r2SCAN+rVV10 predicts that the sodium lead bismuth telluride NaPb2BiTe4 (space group P1, #1) has a heat of formation of -0.5 eV atom⁻¹. PBEsol gives the Sr-Mg-Rh compound Sr2Mg2Rh (space group P2_1/m, #11) a heat of formation of -0.2 eV atom⁻¹. r2SCAN+rVV10 predicts that KAsF6 (potassium hexafluoroarsenate) (space group F-43m, #216) has a heat of formation of -2.6 eV atom⁻¹. r2SCAN+rVV10 gives KTlCl4 (space group I41/a) a frequency of the highest optical mode at q = 0 neglecting LO–TO splitting of 285 cm-1, a Raman shift of the strongest line from 120 to 400 cm⁻¹ of 279 cm-1, a Raman scattering efficiency of the strongest peak in the 120–400 cm⁻¹ range of 806.2 10⁻⁹ per cm and steradian, a Raman efficiency summed over all non-longitudinal modes between 120 and 400 cm⁻¹ of 1064.7 10⁻⁹ per cm and steradian and an area of the most intense Raman band in the 120–400 cm⁻¹ range as a percentage of the full-spectrum area of 51 %. r2SCAN predicts that the Pa-Ru-Ga compound PaRu2Ga (space group P4/mmm, #123) has a density of 12.63 g/cm³, an atomisation energy per atom of 5.79 eV atom⁻¹ and a total DOS at the Fermi energy of 1.068 per eV per atom. r2SCAN+rVV10 gives ZrTi2S6 (space group C2/m) a frequency of the lowest-lying optical mode of 24 cm-1 and a highest phonon frequency at Γ with the non-analytical term correction of 387 cm-1. r2SCAN+rVV10 gives the lithium cobalt hydride Li4CoH4 (space group I4/m, #87) a density of 2.06 g/cm³, an E_hull (compound itself excluded from the hull) of 126 meV/atom, an atomisation energy per atom of 2.61 eV atom⁻¹ and a total DOS at the Fermi energy of 0.08 per eV per atom. r2SCAN gives the strontium thallium germanide Sr4TlGe3 (space group Imm2, #44) a theoretical band gap Eg of 0.0 eV.